1. VAu4 in I4/mmm, -1.5% biaxial strain in the (001) plane: MACE-MPA-0 (machine-learned potential) (remark: without LO-TO splitting) highest phonon wavenumber at q = 0 (without LO–TO splitting) 214 cm⁻¹
2. Bi3Al2Ga in No. 44, constrained to the GaAl2Sb3 lattice: HSE06 calculated lowest direct band-gap energy E_dir 0.379 eV
3. MnRbSe2 in No. 119: HSE06 (remark: without LO-TO splitting) highest phonon wavenumber at q = 0 (without LO–TO splitting) 241 cm⁻¹
4. NbScCaBaO6 in No. 216: PBEsol conduction-band effective mass 0.59 mₑ
5. NbV4C4 in No. 87: PBEsol average DOS within approximately ±0.2 eV of the Fermi level 0.693 states/eV per atom, G_Hill 147.9 GPa, E_Hill 370.7 GPa, C11 446.1 GPa, C12 79.61 GPa, C13 178.2 GPa
6. Ba2FeLi in R3m: SCAN+rVV10 (remark: doubtful: it includes the strain energy of another functional's geometry) enthalpy of formation 0.43 eV per atom
7. W3V2N5 in No. 187: PBEsol electrical resistivity at 300 K 19.4 μΩ·cm
8. manganese aluminum in No. 63: r²SCAN lowest optical phonon frequency at Γ (imaginary shown as negative) 96.24 cm⁻¹
9. delafossite PdCoO2 in R-3m, +1.6% biaxial strain in the (10-10) plane: PBEsol average DOS within approximately ±0.2 eV of the Fermi level 0.194 states/eV per atom, mean carrier speed at the Fermi energy 4.500 10⁵ m/s, strain energy Es 7.298 meV/atom, mean biaxial stress (tension positive) 7.157 GPa
10. AcNaSeTe in No. 160: r2SCAN+D3(BJ) calculated band-gap energy 2.36 eV
11. corderoite (Hg3S2Cl2) in I213: LDA calculated lowest direct band-gap energy E_dir 1.850 eV [measured: optical gap 3.2 eV]
12. Ga2SeTe2 in No. 9, under biaxial strain of -1% in the (010) plane: MACE-MPA-0 (machine-learned potential) atomic volume 30.6 Å³ per atom